{"compound": "W2In2BaO8", "space_group": "R-3m", "method": "hybrid DFT (HSE06)", "calculated least direct gap [eV]": 2.90}
{"compound": "Co2CeB6", "space_group": "Immm", "method": "DFT (PBE)", "volume [Å³/atom]": 9}